A Fe-on-Ni substitution (site 1 of 2) in rhombohedral Co2Ni2Cu3 [R3m] (doped with 25% iron) was studied in r2SCAN, where its density of states within about 0.4 eV of the Fermi level equals 0.679 states/eV per atom, its spin polarisation near the Fermi level equals -57.98 %, its net spin moment of the cell equals 11.88 μB and its largest spin moment on one atom equals 2.867 μB.
Within HSEsol, a Zr-on-Yb substitution in hexagonal YbPdPb [P-62m] (substituted fraction x = 1/9) (remark: doubtful) is found to have a density of states within about 0.4 eV of the Fermi level of 0.430 states/eV per atom.
Within v2-sregTM, monoclinic Hf8C4N3 [C2/m] is found to have a density of states within about 0.4 eV of the Fermi level of 0.241 states/eV per atom.
Within HISS, trigonal La3PdAl3Si2 [P31m] is found to have a density of states within about 0.4 eV of the Fermi level of 0.371 states/eV per atom.
Within r2SCAN, a Sr-on-Ca substitution in hexagonal CaCo3Ga2 [P6/mmm] (substituted fraction x = 1/6) is found to have a density of states within about 0.4 eV of the Fermi level of 0.635 states/eV per atom, a spin polarisation near the Fermi level of -44.30 %, a net spin moment of the cell of 26.12 μB and a largest spin moment on one atom of 1.722 μB.
Within PBEsol, a Pd-on-Ni substitution (site 1 of 3) in tetragonal Ni3Fe [P4/nmm] (doped with 8.33% palladium) is found to have a density of states within about 0.4 eV of the Fermi level of 1.310 states/eV per atom, a spin polarisation near the Fermi level of -47.03 %, a net spin moment of the cell of 17.07 μB and a largest spin moment on one atom of 2.486 μB.
Within optB88-vdW, a Bi-on-S substitution (next to 2 Mo and 1 Nb) in monoclinic NbMo3S3Se5 [Cm] (substituted fraction x = 1/6) (remark: doubtful: the average over energy may be far from the value at the Fermi level itself, and can even change the other way) is found to have a density of states within about 0.4 eV of the Fermi level of 0.286 states/eV per atom.
Within HISS, Mg2MnAu9 [P4/mmm] (remark: doubtful) is found to have a density of states within about 0.4 eV of the Fermi level of 0.218 states/eV per atom.